orthorhombic AlAsInSb [Pmm2, no. 25], (001) plane strained biaxially by -0.5% by DFT-PBE -> lattice constant a 4.323 Å, lattice parameter b 4.365 Å, cell length c 6.215 Å, ρ_calc 4.792 g/cm^3, ⟨dNN⟩ 2.608 Å, distance from aluminum to the closest atom in its first coordination shell 2.540 Å
monoclinic Hf3N5Zr2 [C2/m, no. 12], uniaxial strain ∥ [100]: -3% by PET-MAD-S 1.6 (machine-learned potential) -> strain energy 8.803 meV per atom, axial stress under uniaxial loading (tensile positive) -7.906 GPa
hexagonal Ba4Nb2O9 [P63/m, no. 176] by GLLB-SC -> theoretical band-gap energy 6.44 eV
orthorhombic GeHfO4 [Cmmm, no. 65], (001) plane strained biaxially by +3% by DFT (LDA) -> theoretical band-gap energy 1.54 eV
orthorhombic GeSi3 [Fmm2, no. 42] by DFT-PBEsol -> isotropic shear modulus μ (Hill approximation) 42.98 GPa, modulus of elasticity (Hill average) 108.6 GPa
monoclinic Al5Mo3Ru3 [Cm, no. 8], under biaxial strain of +2.4% in the (001) plane, other dimensions fixed by PET-OMat-S (machine-learned potential) -> strain energy 16.81 meV per atom, mean in-plane stress (negative in compression) 7.147 GPa
orthorhombic GeRu2SiY2 [Pmn21, no. 31], uniaxial strain ∥ [100]: +1% by DFT-PBE -> maximum first-shell Ge–neighbour separation r_max 2.588 Å, mean lateral strain ε_lat -0.395 %
L12 Au3Cu, under biaxial strain of +1.5% in the (001) plane, other dimensions fixed by PET-OMat-S (machine-learned potential) (remark: without LO-TO splitting) -> ω_max(Γ) 140 cm-1